Simulation summary

We ran DFT-PBEsol on Fe3N2 [R-3c] and found that its formation energy is -0.11 eV per atom.
We ran PET-OMAD-S (machine-learned potential) on Sc8Au6CdIn [C2/m] and found that its formation energy is -0.73 eV per atom.
When Al3In4N7 [R3m] is calculated with DFT-PBEsol, the formation energy is -0.35 eV per atom.
We ran PET-OMat-S (machine-learned potential) on Sc2FeRuCo4C2 [I4/mmm] and found that its formation energy is -0.30 eV per atom.
We ran optB88-vdW on Mo2ReS4Se2 [P3m1] (remark: doubtful: it includes the strain energy of another functional's geometry) and found that its formation energy is -0.75 eV per atom.
We ran DFT-r2SCAN on ordered In0.5Al0.5Te [I4/mcm] and found that its formation energy is -0.47 eV per atom.
When Cu3Mo3Pt2 [R32] is calculated with optB88-vdW (remark: doubtful: it includes the strain energy of another functional's geometry), the formation energy is 0.10 eV per atom.
We ran LAK on Al2As3NSb2 [P-4m2] and found that its formation energy is 0.12 eV per atom.